DFT results

Co2Ni3Al4 in C2/m, (010) surface; DFT-r2SCAN; DFT-r2SCAN adsorption energy of atomic hydrogen -0.58 eV; CH3 adsorption energy (r2SCAN) 0.62 eV; E_ads(H) − E_ads(CH3) (r²SCAN) -1.20 eV
rhombohedral MgMnAu5Zn3 in R3m, (11-20) slab; DFT-r2SCAN; DFT-r2SCAN adsorption energy of atomic hydrogen 0.04 eV; CO adsorption energy (r2SCAN) -0.70 eV; E_ads(H) − E_ads(CO) (r²SCAN) 0.75 eV
monoclinic RhPdGe2 in P21/c, (100) slab; DFT-r2SCAN; DFT-r2SCAN adsorption energy of atomic hydrogen -0.22 eV; CO adsorption energy (r2SCAN) -0.56 eV; E_ads(H) − E_ads(CO) (r²SCAN) 0.33 eV